Simulation summary

hybrid DFT (HSE06) run on Be2GeSiP4 (space group I-4) finished: computed smallest valence-to-conduction band gap at the same k-point = 1.909 eV, m_h* (harmonic average over directions) = 0.289 m₀
DFT-PBEsol run on InAl5As3Sb3 (space group P3m1), -1.5% biaxial strain in the (11-20) plane (remark: without LO-TO splitting) finished: highest-frequency Γ mode without LO–TO splitting = 375 1/cm
DFT (r2SCAN) run on monoclinic CsRbSn2O3 (space group C2) finished: ε_s = 8.4
HISS run on monoclinic In2Ga2AsSbP2 (space group Pm), pressure: 0.5 GPa finished: mean atomic volume = 25.0 Å3/atom
hybrid DFT (HSE06) run on rock-salt PbSe (space group Fm-3m), ε_biax = -1.2% in the (110) plane finished: computed smallest valence-to-conduction band gap at the same k-point = 0.716 eV, strain energy = 2.644 meV per atom, average in-plane stress (tensile positive) = -1.221 GPa; vs expt.: unstrained PbSe (rocksalt, Fm-3m): smallest direct gap 0.29 eV (300 K)
DFT-PBEsol run on monoclinic HfZr5Ga3N3 (space group Cm) finished: polycrystalline P-wave velocity = 6.080 km s⁻¹, transverse elastic wave velocity in the polycrystal = 3.570 km s⁻¹, Debye temperature derived from elastic moduli = 470.8 K
SOGGA run on cubic BaSrNb2O6 (space group Fm-3m), pressure: 7.5 GPa finished: lowest zone-center optical phonon frequency (negative if imaginary) = 70.05 1/cm
MACE-MPA-0 (machine-learned potential) run on hexagonal ScHfSnN (space group P63mc) finished: formation enthalpy = -1.19 eV/atom
EV93 run on trigonal BeZn5Te6 (space group P3m1) finished: computed band gap = 1.96 eV
r2SCAN+rVV10+SOC run on rhombohedral PdPtH6 (space group R-3) finished: mean atomic volume = 8.2 Å3/atom
PET-OMAD-S (machine-learned potential) run on trigonal InBPAs (space group P3m1) finished: formation enthalpy = 0.13 eV/atom
MS1 run on tetragonal V2Co (space group I4/mcm) finished: density of states within about 0.4 eV of the Fermi energy = 1.062 states/eV per atom